Calculated properties

[HSE06-D3(BJ)//r2SCAN+rVV10] (2×1)-reconstructed Si(100) surface with each dimer atom capped by a single H, etch step (*Si)2(*SiH)Si• + BCl3(g) → (*Si)2(*SiH)SiCl + BCl2(g) (the dangling bond taking Cl from BCl3), 1.18 nm² cell (remark: not checked against measurements): reactant adsorption energy (negative if bound) = -0.59 eV, E(separated products) − E(separated reactants) = 0.85 eV, energy of the adsorbed products relative to the separated reactants = 0.57 eV, desorption energy E_des of the volatile product = 0.27 eV
[r2SCAN+rVV10] hydroxylated α-Al2O3(0001) (15.3 bridging OH/nm²), band of the O-H stretch of OH bonded to two Al (the higher in wavenumber of 2 such; 2 modes per cell) at the reacting site before the step O-H* + HfBr4 → O-HfBr3* + HBr, 1.4 nm² cell: avg. bond length (stretching bonds) = 0.957 Å, longitudinal Cartesian force constant between the bonded atoms = 51.1 eV/Å²
[r2SCAN molecular dynamics] (-111) facet of monoclinic HfO2, bare before replacement of O by 2 F at 0.8 nm⁻², recoil ejection of HfF from the surface, kick along the outward normal to the group HfF as a whole with ligands that it shared with its neighbours, which has 5 Hf-O, 1 Hf-F and 1 F-Hf bonds to the surface and whose Hf lies 1.23 Å below the highest atom, 1.31 nm² cell at 0 K, one trajectory after a recoil of 19.28 eV, the departing fragment being the kicked atoms with any ligands that hung on them, less any that have broken away (remark: may be off, as the trajectory didn't conserve energy well): Δz(t = 146.69 fs) of the outgoing fragment = 3.51 Å, Δz(t = 186.24 fs) of the outgoing fragment = 4.03 Å, Δz(t = 226.66 fs) of the outgoing fragment = 4.51 Å, Δz(t = 275.3 fs) of the outgoing fragment = 5.01 Å, Δz(t = 327.47 fs) of the outgoing fragment = 5.50 Å
[DFT-r2SCAN] a-InGaZnO (In:Ga:Zn = 2:1:3), Zn atom (bonded to 5 O; 3.26 Å from the defect) at an O vacancy holding one H (charge -1; as H on metal; the missing O was bonded to 2 In and 1 Ga; nearest metals Ga at 2.0 Å, In at 2.4 Å, In at 2.4 Å, Zn at 3.1 Å and Ga at 3.1 Å) (remark: not checked against measurements; a learned potential made the glass; it may ionize in a larger cell; metals trap two of the electrons, and in HSE06 such forms are almost never as stable as charge +1; includes a lasting rearrangement of the glass; without the cell's charged background, about 0.2 eV higher per unit of positive charge; with the core hole its sign may differ): Zn 1s binding energy shift in the initial-state approximation, relative to the Zn mean in the pristine film = -0.44 eV, Zn 1s BE shift (initial state only, same atom, defective minus pristine) = 0.13 eV
[DFT-r2SCAN] cubic Dy2O3, Dy-site Ag, on the 8a site with 6 O neighbours at a mean 2.28 Å: Bader charge on Ag for defect charge state q = +2 = 1.47 e, Bader charge on Ag for defect charge state q = +1 = 1.31 e, Bader charge on Ag for defect charge state q = -1 = 0.93 e, Bader charge on Ag for defect charge state q = -2 = 0.59 e
[HSE06 on r2SCAN geometries] amorphous In-Ga-Zn oxide (In:Ga:Zn = 10:1:1), O atom (bonded to 4 In; 3.01 Å from the defect) at interstitial H (charge -1; as a hydroxyl; nearest metals In at 2.5 Å, In at 2.7 Å, In at 2.8 Å, Ga at 2.8 Å and Ga at 2.9 Å) (remark: such values missed their lab check; a learned potential made the glass; it may ionize in a larger cell; metals trap two of the electrons, and in HSE06 such forms are almost never as stable as charge +1): ¹⁷O C_Q = -3.22 MHz
[DFT-r2SCAN] a-InGaZnO (In:Ga:Zn = 1:2:1), Ga atom (bonded to 4 O; 3.04 Å from the defect) at an O vacancy (charge +2; the missing O was bonded to 2 Ga and 1 Zn; nearest metals Zn at 2.1 Å, Ga at 2.3 Å, Ga at 2.9 Å, Ga at 3.0 Å and Zn at 3.7 Å) (remark: not checked against measurements; a learned potential made the glass; without the cell's charged background, about 0.2 eV higher per unit of positive charge; with the core hole its sign may differ): Ga 1s binding energy shift in the initial-state approximation, relative to the Ga mean in the pristine film = 0.40 eV, Ga 1s BE shift (initial state only, same atom, defective minus pristine) = 0.37 eV
[DFT-HSE06] BiSbTe3 (P2/m), Sb-site Cd, an ordered alloy: Cd–Te nearest-neighbour bond length for charge -1 = 2.94 Å, displacement of Cd from the lattice site in charge state -1 = 0.11 Å
[DFT-r2SCAN] a-InGaZnO (In:Ga:Zn = 2:3:1), In atom (neighbours O at 2.09, 2.16, 2.18, 2.18, 2.19 and 2.48 Å; nearest metal Ga at 3.12 Å), defect-free, quenched sample 7 (remark: not checked against measurements; a learned potential made the glass): In 1s binding energy shift in the initial-state approximation, relative to the In mean in the pristine film = 0.10 eV
[B3LYP-D4/C-PCM] the first transition state in the aqueous cleavage of the Si-N bond of Si(SiH3)3-NHSiH3 (a cluster model of silicon-rich nitride) by water, 3 further explicit waters, in pure water, associative path; at this point: Si-O forms and 2 H transfers: Si-N bond distance (bond to the leaving group) = 1.794 Å, imaginary-mode frequency νi (magnitude) = 676 cm⁻¹, bond-forming Si–O distance = 1.877 Å, angle between the forming bond and the leaving-group bond = 85 deg
[r2SCAN+rVV10] α-cristobalite SiO2(101) with 4.9 single silanols per nm², reaction Sn-O-H* + ZnEt2 → Sn-O-ZnEt* + C2H6 (next cycle's ligand exchange; following O-H* + SnCl4 → O-SnCl3* + HCl and then O-SnCl3* + H2O → O-SnCl2(OH)* + HCl and then O-SnCl2(OH)* + H2O → O-SnCl(OH)2* + HCl and then O-SnCl(OH)2* + H2O → O-Sn(OH)3* + HCl; the grafted Sn is bonded to one O and one OH of the surface), 1.63 nm² cell (remark: the starting surface has a lower form): newly formed Zn–O bond distance in the final state = 1.87 Å
[DFT-r2SCAN] w-InN, In-site Bi: Bi–N nearest-neighbour bond length for charge +2 = 2.15 Å, displacement of Bi from the lattice site in charge state +2 = 0.01 Å
[HISS] regular Al-O bond near the interface of Al2O3 on Ge(001), 0.9 Å into the amorphous Al2O3 from interface 1, the upper (001) face of Ge against Al2O3, total charge 0, reaction: Al-O + H2O → Al-OH + H-O (remark: one path at one site in one model; an end point may not be fully relaxed; the end is hardly a minimum; the path dips below its start; not checked against measurements): energy difference between final and initial states, E_f − Ei = 0.40 eV
[transition-state theory on HSE06-D3(BJ)//r2SCAN+rVV10] hydroxylated wurtzite-structure ZnO(10-10) slab with 3.0 on-top OH, 3.0 bridging OH and 3.0 H2O per nm², reaction O-H* + ZnEt2 → O-ZnEt* + C2H6 (first ligand exchange), 1.34 nm² cell (remark: r2SCAN+rVV10 missed its lab check on barriers): log10 of the surface reaction rate constant in s⁻¹, starting from the adsorbed state, at 100 °C = 7.0, log10 of the surface reaction rate constant in s⁻¹, starting from the adsorbed state, at 200 °C = 8.4, log10 of the surface reaction rate constant in s⁻¹, starting from the adsorbed state, at 300 °C = 9.3, log10 of the surface reaction rate constant in s⁻¹, starting from the adsorbed state, at 400 °C = 9.9
[DFT-r2SCAN] a-InGaZnO (In:Ga:Zn = 1:1:2), Zn atom (bonded to 4 O; 2.47 Å from the defect) at interstitial H (charge -1; as a hydroxyl; nearest metals Zn at 2.5 Å, Zn at 2.6 Å, Zn at 2.6 Å, Zn at 2.6 Å and In at 2.7 Å) (remark: such values missed their lab check; a learned potential made the glass; it may ionize in a larger cell; metals trap two of the electrons, and in HSE06 such forms are almost never as stable as charge +1; includes a lasting rearrangement of the glass; the sign means little, as η is near 1): C_Q (e²qQ/h) of ⁶⁷Zn = 24.1 MHz, EFG tensor asymmetry = 0.92
[harmonic transition-state theory on rev-vdW-DF2] reaction Ir(EtCp)(cod)* → Ir(cyclo[CCH2CH2CHCHCH2CH2CH])(EtCp)* + H* on Ir(111) precovered with 5.6 CO per nm², 1.61 nm² cell, cod: 1,5-cyclooctadiene (remark: this method missed its lab check on clean surfaces' barriers; the barrier may be too high, as the path starts above the reactants' lowest state; any barrier to entering the layer is left out; may be too fast, as any rise to the separated fragments isn't counted): log₁₀ of the reaction probability per gas-surface collision at 300 °C, without blocking by the layer = -1.8
[RPBE//rev-vdW-DF2] the reaction Ni(CO)* → Ni* + CO* on Ni-terminated δ-Ni2Si(100) (axes b < a < c) precovered with 15.3 Si per nm², 1.05 nm² cell (remark: the barrier may be far too high, as the path may not begin at the reactant's lowest pose; the top lies below the separated reactants or products): forward activation barrier from the adsorbed reactant = 1.05 eV, transition-state destabilization relative to the clean surface, both energies referenced to the gas (positive = less stable) = 0.57 eV
[one-shot HSE06 on r2SCAN+rVV10 orbitals and geometries] a free-standing (100) film of 6 cation layers cut from α-PbO2-type (Pbcn) GeO2, indexed on a 4.3 × 5.3 × 4.8 Å cell, with 3 H2O taken up on each face per 25 Å² cell (remark: this method missed its lab check; some molecules are loosely bound and turn easily; sensitive to the arrangement of H; the k-mesh can miss a band edge): ionization energy (IE) from the bulk VBM to the higher of the two faces' vacuum levels = 8.20 eV, ionization energy from the bulk VBM at the surface with the lower vacuum level = 8.11 eV
[a mean-field microkinetic model on RPBE//rev-vdW-DF2 (worse than guessing on published processes)] MoSi2 growth on Si-terminated h-MoSi2(10-11) by thermal ALD with sequential MoO2Cl2 and SiH2I2 pulses, doses: 10 Pa for 2 s then 100 Pa for 10 s, with 5 s purges (remark: this model missed its lab check; some by-products' volatility is assumed; saturation is unsure, as dense layers rebuild the surface; no growth of MoSi2, with solid SiO2 favoured; that may be false, as this functional puts deposition too far uphill): net Mo growth per cycle at 100 °C = 0.00 atoms/nm², net Si growth per cycle at 100 °C = 0.00 atoms/nm², net Mo growth per cycle at 200 °C = 0.00 atoms/nm², net Si growth per cycle at 200 °C = 0.00 atoms/nm², net Mo growth per cycle at 300 °C = 0.00 atoms/nm², net Si growth per cycle at 300 °C = 0.00 atoms/nm²
[r2SCAN+rVV10] adsorbed methanol (MeOH) on the bare (110) facet of InAs, coverage 0.64 per nm², intact: surface distortion energy = 0.07 eV, E_def(adsorbate) = 0.02 eV, interaction energy of the deformed adsorbate and surface = -1.02 eV, nonlocal vdW term of the adsorption energy = -0.16 eV, zero-point energy change upon adsorption (ΔZPE) = 0.04 eV, largest harmonic wavenumber of the adsorbed species = 3509 cm⁻¹
[HSE06 on r2SCAN geometries] SiGe (F-43m) with V on 3.12% of the Si sites (7.3×10²⁰ cm⁻³), ordered alloy, periodic array of neutral dopants, at the undoped r2SCAN lattice, no spin-orbit coupling (remark: not checked against measurements): energy change from undoped to doped crystal for the lowest majority-spin sublevel of the conduction band minimum = 0.023 eV, spectral weight (lowest level of the split CB edge, majority spin) = 81 %, shift of the second-lowest majority-spin component of the split CBM relative to the undoped CBM = 0.531 eV, majority-spin spectral weight of the second-lowest split conduction-band-edge level = 9 %
[ωB97M-V/SMD//B3LYP-D4] wet-chemical oxidation of the Ge-Ge bond in the germanium model cluster GeH2(OH)-GeH3 by aqueous H2O2 containing HCl, 3 further explicit waters, etchant at 1 mol/L, its parts already together, multistep oxidation (remark: this method missed its lab check; probably too high, as this functional overestimates saddles with a long O-O bond): Gibbs energy of the third transition state relative to the separated reactants (2 Ge-O bonds form, Ge-Ge breaks and O-O breaks, 25 °C) = 109.3 kJ/mol
[rev-vdW-DF2 with HSE06 band edges] ordered GeSe0.25S0.75 (P-1), Ge-site Li, an ordered alloy, on the 2i site with 3 S neighbours at a mean 2.44 Å, with the pure elements as reservoirs (remark: not checked against measurements): formation energy with the Fermi level at midgap = -1.58 eV, energetically most favorable charge state, Fermi level halfway between VBM and CBM = -1 e
[ωB97M-V//ωB97X-D3(BJ)] gas-phase oxidative addition Rh(MeCp) + PH3 → RhH(MeCp)(PH2) (remark: this method missed its lab check on transition metals' reaction enthalpies): 298 K reaction enthalpy = -165.2 kJ mol⁻¹, Gibbs free energy of reaction at 100 °C and 1 bar = -104.0 kJ mol⁻¹, Gibbs free energy of reaction at 200 °C and 1 bar = -87.2 kJ mol⁻¹, Gibbs free energy of reaction at 300 °C and 1 bar = -70.5 kJ mol⁻¹, Gibbs free energy of reaction at 400 °C and 1 bar = -54.0 kJ mol⁻¹